DFT results

gaseous Zn(NEtMe)2, name: bis(ethylmethylamido)zinc by ωB97M-V without VV10//ωB97X-D3(BJ) => μ_tot 0.27 D
reaction TaCp(CO)4* → TaCp(CO)3* + CO* on Al-terminated Al3Ta(110) precovered with 17.2 Al per nm², surface cell area 1.86 nm² by rev-vdW-DF2 => dTS(Ta-C), breaking bond 2.39 Å, rigid-slab imaginary frequency at the first-order saddle point, given as a positive number 173 1/cm, net adsorbate charge at the transition state from Bader analysis -1.49 e, zero-point energy correction to the forward activation energy 0.00 eV
wet chemical oxidation of the Si-Si bond of Si(SiH3)2(OH)-SiH3 (Si cluster model) with aqueous H2O2, no further explicit waters, etchant at 1 mol/L, one-step oxidation by PBE0-D3(BJ)/SMD//B3LYP-D4 (remark: this method missed its lab check) => ΔGRC relative to isolated reactants (T = 25 °C) 19.4 kJ mol⁻¹, product-complex free energy at 25 °C, referenced to the free reactants -486.4 kJ mol⁻¹
AlSb (F-43m), interstitial C by r2SCAN+rVV10 (remark: the spin is unsure; a lower state may be missing) => number of singly occupied orbitals in the +1 charge state 1, number of singly occupied orbitals in the 0 charge state 2, number of singly occupied orbitals in the -1 charge state 1, number of singly occupied orbitals in the -2 charge state 0.0, local magnetic moment on the C atom in charge state +1, within its PAW sphere 0.37 Bohr magnetons, local magnetic moment on the C atom in charge state 0, within its PAW sphere 0.43 Bohr magnetons
interstitial H near the interface of amorphous HfO2 on amorphous InGa3Zn2O8, 0.9 Å into the amorphous InGa3Zn2O8 from interface 1, bonded to 1 O at charge +1, bonded to 1 O at charge -1 by HISS (remark: one site in one model; shallow levels aren't counted) => stable charge q between the valence and conduction band edges of a-InGa3Zn2O8 1 e
HfN (hafnium nitride) (Fm-3m), vacancy-mediated migration of Mn, replacing nitrogen, with a nitrogen-site vacancy as its partner by r²SCAN => QTAIM charge of Mn in the ground-state configuration -1.94 e, magnetic moment of Mn in the lowest-energy state 0.0 Bohr magnetons, defect relaxation volume in the ground state 11.9 Å³, shortest Mn–Hf interatomic distance in the most stable configuration 2.31 Å
an intermediate of the gas-phase ligand exchange MoOF4 + AlH3 → MoH(O)F3 + AlH2F, singlet, with both the old and the new bonds by r2SCAN-D4//ωB97X-D3(BJ) (ωB97X-V for some structures) (remark: not checked against measurements) => ΔH(298 K) relative to separated reactants -130.7 kJ mol⁻¹
amorphous HfO2 film surface with an areal OH density of 6.7/nm², inhibitor layer of butylamine (bound by BuNH2 + OH* → C4H10N* + H2O), 1.19 nm² supercell by optB88-vdW//r2SCAN+rVV10 (remark: r2SCAN+rVV10 missed its lab check on layers' densities and losses; one patch of a glass that a learned potential made) => coverage-dependent reaction energy per added molecule (0 to 0.8 molecules per nm²) 0.23 eV, coverage-dependent reaction energy per added molecule (0.8 to 1.7 molecules per nm²) 0.30 eV, coverage-dependent reaction energy per added molecule (1.7 to 2.5 molecules per nm²) 0.16 eV, coverage-dependent reaction energy per added molecule (2.5 to 3.3 molecules per nm²) 0.34 eV
elementary step MoCl5* → MoCl4* + Cl* on Si-covered Mo(110) with 10.7 preadsorbed Si atoms per nm², surface cell area 1.12 nm² by RPBE//rev-vdW-DF2 (remark: an adsorbed state may be short-lived; it may split as it lands; no saddle, as the path falls straight to the products) => activation energy along the proposed path, from the adsorbed reactant 0.12 eV
Si vacancy near the interface of SiO2 on the polar faces of 4H-SiC (model 4), SiC side of interface 2 between C-face 4H-SiC(000-1) and SiO2, depth 3.8 Å, site with bonds to 4 C by HSE06 (remark: one site in one model; the defect moves or rebonds away from this site) => total spin magnetic moment (q = +1) 1 Bohr magnetons, shortest C-C distance across the vacancy in charge state +1 1.57 Å, Hirshfeld spin moment of the C atom carrying the most spin, charge state +1 0.53 Bohr magnetons
gaseous WCp(CO), name: carbonyl(cyclopentadienyl)tungsten by binary-encounter-Bethe (BEB) theory on Hartree-Fock orbitals with an ωB97M-V threshold (remark: not checked against measurements; Hartree-Fock's electronic state may differ from DFT's; a ground state's spin is unsure) => Maxwellian-averaged ionization rate coefficient at an electron temperature of 2 eV 1.2e-15 m³/s, Maxwellian-averaged ionization rate coefficient at an electron temperature of 3 eV 6.6e-15 m³/s, Maxwellian-averaged ionization rate coefficient at an electron temperature of 5 eV 3.2e-14 m³/s, Maxwellian-averaged ionization rate coefficient at an electron temperature of 10 eV 1.4e-13 m³/s
amorphous In-Ga-Zn-O (In:Ga:Zn = 10:1:1), In atom (bonded to 6 O at 2.09 to 2.31 Å), defect-free, melt-quenched sample 1 by r2SCAN with semicore states (remark: such values missed their lab check, which had only other elements; a learned potential made the glass; the sign means little, as η is near 1) => ¹¹⁵In NMR quadrupolar coupling parameter C_Q 66 MHz
bare Cu(111) versus amorphous SiO2 with 4.1 OH per nm², initial uptake of MoCl5 after the inhibitor butylphosphonic acid (100 Pa; a layer with a one-molecule gap in each cell wherever it stays), precursor at 10 Pa by transition-state theory on r2SCAN+rVV10 (no better than guessing on published processes) (remark: this method missed its lab check on sticking probabilities; first steps on ideal surfaces, not a film's selectivity; one patch of a glass that a learned potential made; the slab has a lower form; this approach missed its lab check on selectivity; uptake on Cu(111) is rough) => log10[uptake rate on Cu(111) / uptake rate on SiO2] at 250 °C -3.2
sublimation In(C4H7)3(s) → In(C4H7)3(g) (C4H7 has SMILES C=C([CH2-])C), chain compound of P21/c symmetry, 4 formula units per primitive unit cell by r2SCAN+rVV10//rev-vdW-DF2 (remark: the same calculation in rev-vdW-DF2 missed its lab check on differences between like compounds) => electronic sublimation energy (no vibrational corrections) 158.5 kJ mol⁻¹, molar enthalpy of sublimation at T = 298 K, taken as the electronic sublimation energy minus 2RT 153.5 kJ mol⁻¹
Si(100)-(2×1):H with one H per dimer atom, reaction SnCl4 → SnCl3* + Cl*, supercell area 1.18 nm², p_gas = 10 Pa by transition-state theory on optB88-vdW//r2SCAN+rVV10 (remark: r2SCAN+rVV10 missed its lab check on sticking probabilities; with estimated vibrations) => log₁₀ of the net reaction rate per surface site (s⁻¹) at 150 °C, side reactions ignored -13.5, log₁₀ of the net reaction rate per surface site (s⁻¹) at 250 °C, side reactions ignored -10.9, log₁₀ of the net reaction rate per surface site (s⁻¹) at 350 °C, side reactions ignored -9.1, log₁₀ of the net reaction rate per surface site (s⁻¹) at 450 °C, side reactions ignored -7.8
elementary step CCHCO* + * → CHC* + CO* on Rh(211) by optB88-vdW//rev-vdW-DF2 (remark: not checked against measurements) => reaction energy at infinite separation of the adsorbed species -1.06 eV
substitutional Ge on the Sn site in freestanding 1T-SnS2 monolayer by HSE06 (remark: such sites, shapes and spins missed their lab check) => net spin polarization N_↑ − N_↓ in the 0 charge state 0.0 Bohr magnetons, nearest-neighbour Ge–S distance in charge state 0 2.44 Å, Bader net charge on germanium in charge state 0 1.51 e, net spin polarization N_↑ − N_↓ in the -1 charge state 1 Bohr magnetons, nearest-neighbour Ge–S distance in charge state -1 2.55 Å, Bader net charge on germanium in charge state -1 1.22 e
Rh2Si-terminated MnP-type RhSi(101) / 7 atomic planes of Ta-terminated rock-salt TaN(111) / Rh2Si-terminated MnP-type RhSi(101) junction, layers named in order from the bottom, domain matching 4:12:4 in surface cells, strain within 3.1%, close-packed rows offset in azimuth by 11° then 11° relative to the preceding layer, two leads crystallographically aligned by PBEsol (remark: the same calculation in r2SCAN missed its lab check; an idealized interface; a layer is distorted or partly rebuilt) => Wa, TaN/overlying RhSi interface 4.78 J m-2
clean Ru(0001), ordered monolayer of the thiol C6H6S (R-SH → RS* + ½ H2, R = phenyl), Γ = 4.54 molecules nm⁻², 2/cell by rev-vdW-DF2 => average number of bonds to the surface 3 per molecule, mean d(S_mol–Ru_surf) 2.31 Å
an isolated pair of neutral Sn and Bi atoms, lowest electronic state found, relative to the separate atoms by scalar-relativistic LDA (remark: not checked against measurements; lacks spin-orbit coupling, which matters here) => interaction energy at a separation of 2 Å 1.494 eV, interaction energy at a separation of 2.2 Å -1.714 eV, interaction energy at a separation of 2.4 Å -2.896 eV
the gas-phase dissociative ionization e⁻ + Zr(vinyl)Cl3 → Zr(vinyl)Cl2⁺ + Cl + 2 e⁻ by PBE0-D3(BJ)//ωB97X-D3(BJ) (remark: not checked against measurements) => thermochemical threshold at 0 K 11.87 eV
V (Im-3m), slip by 1/2[11-1] on (112) by r²SCAN (remark: not checked against measurements) => τ_max (relaxed only along the normal) 10.91 GPa
gas-phase reaction AlH2(NHMe) → AlH3 + HN=CH2 by transition-state theory on ωB97M(2)//PBE0-D3(BJ) (remark: not checked against measurements; the saddle lies below the separated products) => common logarithm of the unimolecular rate coefficient in the high-pressure limit (s⁻¹), 200 °C -5.7, common logarithm of the unimolecular rate coefficient in the high-pressure limit (s⁻¹), 300 °C -2.4, common logarithm of the unimolecular rate coefficient in the high-pressure limit (s⁻¹), 400 °C -0.1
one W-for-Sc substitution 4.8 Å deep in ScSi(010) with Sc termination, axes c < a < b by r2SCAN+rVV10 on rescaled rev-vdW-DF2 geometries (remark: the same calculation in rev-vdW-DF2 missed its lab check on pure metals; run without spin, though it may be magnetic) => substitution energy E_sub (W on the Sc site, elemental solid reference states) 2.24 eV